Tl2Zr(BO3)2 (R-3) (no spin) was studied in r²SCAN+rVV10, where its density equals 4.88 g/cm³ and its cohesive energy equals 6.11 eV/atom.

hexagonal Li$_{4}$Hf$_{2}$Se$_{3}$S$_{3}$ (P$\bar{6}$2m) was studied in DFT-PBE, where its magnetic moment equals 0.00 μB/atom.

hexagonal La$_{4}$CdPb (P$\bar{6}$m2) was studied in DFT-r2SCAN, where its volume equals 33.2 Å³/atom.

Within DFT-PBE, orthorhombic CsCuZnF$_{6}$ (Imma) is found to have a magnetic moment of 0.00 μB/atom.

Within r²SCAN+U, rhombohedral Ba$_{4}$CaMn$_{2}$MoO$_{12}$ (R3m) is found to have a volume of 14.4 Å³/atom.

Within diffusion Monte Carlo on cohesion (with LDA's fixed nodes), NaMgI3 (C2/m) is found to have a cohesive energy by diffusion Monte Carlo of 2.64 eV per atom.

cubic CsFeO$_{2}$ was studied in r²SCAN linear response, mean field, where its mean-field Néel temperature by linear response equals 1837 K.

Within DFT-r2SCAN, HfNiBe (P-62m) is found to have a density of 10.42 g/cm³, an energy above competing phases of 31 meV/atom, a cohesive energy of 5.34 eV/atom and a states at Fermi level of 0.54 per eV per atom.

ilmenite-type ZnTiO3 (R-3) was studied in r²SCAN+U, where its volume equals 10.3 Å³/atom.

Within r²SCAN+D4, triclinic BTeOF$_{7}$ (P$\bar{1}$) is found to have a density of 3.49 g/cm³ and an energy above competing phases of 10 meV/atom.

Within r²SCAN+rVV10, tetragonal AgInGeSe$_{4}$ (I$\bar{4}$) is found to have a magnetic moment of 0.00 μB/atom.

monoclinic molybdenum tetraphosphide (MoP$_{4}$) (C2/c) was studied in DFT-r2SCAN, where its volume equals 16.3 Å³/atom.